DFT results

- CdSTe₃Zn₃ (R3m, #160): PET-OMat-S (machine-learned potential) bulk elastic modulus 45 GPa
- AlLaO₈Ta₂ (P2, #3): HSE06 unit-cell parameter a 4.935 Å, lattice constant b 5.679 Å, cell parameter along the c axis 5.177 Å, calculated density 7.515 g/cm3, average nearest-neighbor distance 1.950 Å, angle between the a and c axes of the conventional cell 92.94 deg
- C₈Si₅Ta₃ (P3m1, #156), Ge(C) defect (site 3 of 8), with 12.5% germanium: sX-LDA electronic DOS in a window of about ±0.4 eV centered on the Fermi energy 0.282 states/eV per atom
- MgLa2Y (C2/m), Cd substituting for Mg, 1 in 8: r2SCAN+SOC electronic DOS in a window of about ±0.4 eV centered on the Fermi energy 1.175 states/eV per atom
- Li4Ca3Si2N6 (C2/m): SCAN calculated largest gap near EF 2.756 eV, calculated energy separation between the highest filled and lowest empty states 2.756 eV
- Zr3Ag5 (P4/mmm), (110) surface, 9.4 Å film: PET-MAD-S 1.6 (machine-learned potential) surface energy σ 1.3 J/m2
- In₅P₃S₃ (Pm, #6): TASK calculated largest gap near EF 1.924 eV, calculated energy separation between the highest filled and lowest empty states 1.924 eV
- hexagonal BTO (P6₃/mmc, #194): LDA calculated largest gap near EF 1.783 eV, calculated energy separation between the highest filled and lowest empty states 1.783 eV [measured: BaTiO3 (P4mm): band gap = 3.2 eV (undoped)]